First-principles data

PBE+rVV10L run on RuNiGe2 (P21), (100) surface, 9.5 Å film (remark: doubtful: it includes the strain energy of another functional's geometry) finished: surface energy = 1.72 J/m²
r²SCAN run on Ta2CSe (Imm2), (010) surface, 4.8 Å film (remark: doubtful: it includes the strain energy of another functional's geometry) finished: surface energy = 2.20 J/m²
r²SCAN run on Zn2Ca2S3Se (P3m1), (11-20) surface plane, 10.4 Å thick layer (remark: doubtful: it includes the strain energy of another functional's geometry) finished: surface energy = 0.34 J/m²
PET-OMat-S (machine-learned potential) run on wurtzite InAs, (10-10) surface plane, 14.9 Å thick layer finished: surface energy = 0.39 J/m² [observed: InAs (F-43m): surface energy 0.43 J/m² (single crystal, (110) face, indentation)]
WC run on AuSn2 (I4/mmm), (001) surface, 19.4 Å film (remark: doubtful: it includes the strain energy of another functional's geometry) finished: surface energy = 0.35 J/m²
GGA-PBE run on In3Sr (P63/mmc), (0001) surface, 5.0 Å film (remark: doubtful: it includes the strain energy of another functional's geometry) finished: surface energy = 0.45 J/m²
MACE-MPA-0 (machine-learned potential) run on WTiSi4 (F222), (110) surface plane, 4.0 Å thick layer finished: surface energy = 2.23 J/m²
GGA-PBEsol run on NiTaSi2 (Pmn2_1), (100) surface plane, 4.1 Å thick layer (remark: doubtful: it includes the strain energy of another functional's geometry) finished: surface energy = 1.68 J/m²
GGA-PBEsol run on tetragonal ZrOS, (100) surface plane, 9.0 Å thick layer (remark: doubtful: it includes the strain energy of another functional's geometry) finished: surface energy = 1.07 J/m²
r²SCAN run on ZrSi2 (Cmcm), (001) surface plane, 9.1 Å thick layer (remark: doubtful: it includes the strain energy of another functional's geometry) finished: surface energy = 1.56 J/m²
PBE+D3(BJ) run on GaIn2P3 (Imm2), (100) surface plane, 8.0 Å thick layer (remark: doubtful: it includes the strain energy of another functional's geometry) finished: surface energy = 0.88 J/m²
GGA-PBEsol run on HgP4 (P2_1/c), (010) surface plane, 10.4 Å thick layer finished: surface energy = 0.64 J/m²
MS2 run on ordered PbS0.5Se0.5 (P4/mmm), (110) surface plane, 6.0 Å thick layer (remark: doubtful: it includes the strain energy of another functional's geometry) finished: surface energy = 0.17 J/m²
GGA-PBEsol run on alpha-cristobalite SiO2 (P43212), (001) surface, 15.5 Å film (remark: doubtful: it includes the strain energy of another functional's geometry) finished: surface energy = 2.08 J/m² [observed: SiO2 (amorphous): mean surface energy 0.27 J/m² (surface enthalpy)]
PET-OMAD-S (machine-learned potential) run on AlY2Si2 (Immm), (100) surface plane, 8.2 Å thick layer finished: surface energy = 1.41 J/m²
GGA-PBEsol run on Mn2IrGe (F-43m), (110) surface, 4.1 Å film finished: surface energy = 1.93 J/m²
PW91 run on marcasite-type FeP2, (010) surface plane, 16.9 Å thick layer (remark: doubtful: it includes the strain energy of another functional's geometry) finished: surface energy = 1.69 J/m²
GGA-PBEsol run on MgZnF4 (Cmmm), (100) surface, 13.4 Å film (remark: doubtful: it includes the strain energy of another functional's geometry) finished: surface energy = 0.54 J/m²
PET-OMAD-S (machine-learned potential) run on w-AlN, (10-10) surface plane, 10.8 Å thick layer finished: surface energy = 2.25 J/m²
PET-OMat-S (machine-learned potential) run on In2S2Se (C2), (100) surface, 19.8 Å film finished: surface energy = 0.22 J/m²
r²SCAN run on ZrCs2I6 (Fm-3m), (111) surface plane, 13.3 Å thick layer finished: surface energy = 0.06 J/m²
GGA-PBEsol run on PdNiSi2 (Pmc21), (010) surface, 17.5 Å film finished: surface energy = 2.05 J/m²
PET-MAD-S 1.6 (machine-learned potential) run on 1H-AlCaSi, (11-20) surface plane, 8.4 Å thick layer finished: surface energy = 1.13 J/m²
r²SCAN run on rock-salt ZrN (Fm-3m), (001) surface plane, 18.2 Å thick layer finished: surface energy = 1.55 J/m²
GGA-PBEsol run on AlInO3 (P6_3/mmc), (10-10) surface plane, 8.5 Å thick layer finished: surface energy = 1.05 J/m²
GGA-PBEsol run on CuPt-ordered GaAs0.5Sb0.5, (11-20) surface plane, 6.3 Å thick layer finished: surface energy = 0.61 J/m²
PBEsol+D3(BJ) run on GeSiO4 (Cmmm), (010) surface, 12.4 Å film (remark: doubtful: it includes the strain energy of another functional's geometry) finished: surface energy = 1.53 J/m²
PET-OMAD-S (machine-learned potential) run on vacancy-ordered double perovskite SnRb2Br6, (111) surface plane, 12.7 Å thick layer finished: surface energy = 0.04 J/m²
PET-OMAD-S (machine-learned potential) run on Be (P6_3/mmc), (11-20) surface plane, 3.4 Å thick layer finished: surface energy = 2.31 J/m² [observed: Be (hcp, P63/mmc): mean surface energy 1 J/m²]
SevenNet-l3i5 (machine-learned potential) run on rock-salt BaS, (110) surface plane, 17.8 Å thick layer finished: surface energy = 0.58 J/m²
GGA-PBEsol run on MoHfSi (Pnma), (001) surface plane, 8.1 Å thick layer finished: surface energy = 2.67 J/m²
SevenNet-l3i5 (machine-learned potential) run on Ga2AlInP4 (Cm), (010) surface plane, 4.0 Å thick layer finished: surface energy = 0.54 J/m²